Calculated properties

Crystal & Symmetry & Case & Theory & Remark & Result \\
\hline
Ba2NiP2 & I4/mmm, tetragonal & - & HSE06 & doubtful & calculated band gap 0.9 eV \\
Ba2SrIn3Si3H3 & R3, rhombohedral & - & r2SCAN & - & mean atomic volume 23 Å^3/atom \\
Cu10AlSn & P-62m & - & PBEsol & doubtful & real refractive index (589 nm) 1.232 \\
PbTiP2O8 & C2/m, monoclinic & at the lattice parameters of CaTiP2O8 & HSE06 & - & calculated band gap 3.6 eV \\
Mg2Ge2PSb3 & C2, monoclinic & - & HSE06 & - & calculated direct gap Eg,dir 1.189 eV \\
epsilon-Bi2O3 & Pccn & +2% uniaxial strain along [100] & SevenNet-0+D3(BJ) (machine-learned potential) & - & E_strained − E_unstrained 0.618 meV atom⁻¹; σ_uniaxial (tensile > 0) 0.548 GPa \\
InNi4 & Immm, orthorhombic & - & PBEsol & - & density of states N(E) averaged over approximately EF ± 0.2 eV 1.213 states/eV per atom; spin polarization around the Fermi energy -48.33 %; highest spin magnetic moment among all atomic sites 0.449 μB \\
GaAlBP3 & Cm, monoclinic & at the lattice parameters of GaAlBAs3 & PBEsol & - & polycrystalline transverse sound velocity 4.435 km/s; Debye characteristic temperature from elastic data 539.0 K \\
NbW3S5Te3 & P3m1, trigonal & - & r2SCAN+D3(BJ) & - & ΔHf -0.7 eV/atom \\
ZnTeSe2 & C2/m, monoclinic & - & rev-vdW-DF2 & doubtful & average nearest-neighbor distance 2.547 Å; avg. NN distance at the Zn site (2 neighbors) 2.449 Å \\
VPd3 & Pm-3m & +4.5% uniaxial strain along [001] & r2SCAN & doubtful: the cells may be in different spin or electronic states, so their differences needn't come from the stated change & density of states N(E) averaged over approximately EF ± 0.2 eV 0.886 states/eV per atom; ⟨vF⟩ 2.954 10⁵ m/s; spin polarization around the Fermi energy 59.80 %; highest spin magnetic moment among all atomic sites 1.747 μB; E_strained − E_unstrained -0.488 meV atom⁻¹; σ_uniaxial (tensile > 0) 6.755 GPa \\
Cd4SnSTe4 & R-3m, rhombohedral & - & PET-OMAD-S (machine-learned potential) & - & ΔHf -0.3 eV/atom \\